WVN3 in P2_1/c, #14
functional: DFT-r2SCAN
formation energy per atom: -0.76 eV per atom

Cu2Eu3Se4 in P-3m1, #164
functional: DFT-r2SCAN
remark: the magnetic order is undecided
net magnetic moment μ: 2.33 μ_B/atom

CaMgO2 in P4/n
functional: DFT-r2SCAN
net magnetic moment μ: 0.00 μ_B/atom

Mn2CuO3 in Cm, #8
functional: r²SCAN+U
calculated Eg (direct): 0.96 eV

MnYGeO5 in C2/c, #15
functional: DFT-r2SCAN
net magnetic moment μ: 0.00 μ_B/atom

Rh2Mg3H12 in R3m, #160
functional: DFT-r2SCAN
formation energy per atom: -0.32 eV per atom

V6Ti4HfO16 in R-3m, #166
functional: r²SCAN+U
formation energy per atom: -2.80 eV per atom

Ga2O3 in Pbcn, #60
functional: DFT-r2SCAN
formation energy per atom: -2.01 eV per atom
observed: Ga2O3 (β, monoclinic, C2/m): formation enthalpy = -1089.1 kJ/mol, or -2.2576 eV/atom

ZrSi6 in Fmmm, #69
functional: a learned potential, on a structure that the potential relaxed and DFT didn't
V_MLIP (MLIP-relaxed geometry, not DFT-relaxed): 16.71 Å3/atom
ΔEf with both energy and relaxation from an ML potential instead of DFT: 0.155 eV per atom
machine-learned force field energy above the hull of competing phases (MLFF-optimised geometry, not optimised by DFT): 438 meV/atom

MnFeAl2 in I4/mmm
functional: DFT-PBEsol
G: 74 GPa
E: 194 GPa

NaAlGe2Se2 in R3m, (0001) surface
functional: r²SCAN+rVV10
surface energy: 0.20 J/m²

AlLuO2F2 in C2/c, #15
functional: DFT-r2SCAN
net magnetic moment μ: 0.00 μ_B/atom